Calculated properties

r2SCAN predicts that an O atom (bonded to 1 In and 2 Ga at 1.81 to 2.16 Å) in amorphous 3:2:1 indium-gallium-zinc oxide (defect-free, melt-quenched sample 1) (remark: such values missed their lab check; a learned potential made the glass; the sign means little, as η is near 1) has a ¹⁷O NMR quadrupolar coupling parameter C_Q of -4.00 MHz and a η (EFG) of 0.96.
LAK on r2SCAN geometries gives an O atom (neighbours Ga at 1.87 Å (which has 4 O), Zn at 2.07 Å (3 O), Zn at 2.09 Å (4 O), Zn at 2.14 Å (5 O); 3.24 Å from the defect) at interstitial H (charge -1; as H on metal; nearest metals Zn at 1.7 Å, In at 1.8 Å, Zn at 2.9 Å, Ga at 3.2 Å and In at 3.4 Å) in amorphous InGaZnO4 cooled from the melt at 270 K/ps (remark: such values missed their lab check; a learned potential made the glass; usually not the lowest form at this charge; includes a lasting rearrangement of the glass) a ¹⁷O NMR quadrupolar coupling parameter C_Q of 3.60 MHz and a η (EFG) of 0.28.
HSE06 on r2SCAN geometries predicts that an O atom (bonded to 4 In; 3.16 Å from the defect) at interstitial H (charge +1; as a hydroxyl; nearest metals Ga at 2.3 Å, Ga at 2.5 Å, Zn at 2.7 Å, Ga at 3.3 Å and In at 3.3 Å) in amorphous In-Ga-Zn oxide (In:Ga:Zn = 2:1:2) (remark: such values missed their lab check; a learned potential made the glass; includes a lasting rearrangement of the glass) has a ¹⁷O NMR quadrupolar coupling parameter C_Q of -1.23 MHz.
HSE06 on r2SCAN geometries gives an O atom (bonded to 3 In and 1 Zn; 2.80 Å from the defect) at an O vacancy (charge +2; the missing O was bonded to 2 In and 1 Zn; nearest metals Zn at 2.1 Å, In at 2.2 Å, In at 2.3 Å, In at 3.3 Å and Zn at 3.5 Å) in amorphous In-Ga-Zn oxide (In:Ga:Zn = 2:1:3) (remark: such values missed their lab check; a learned potential made the glass) a ¹⁷O NMR quadrupolar coupling parameter C_Q of 1.83 MHz.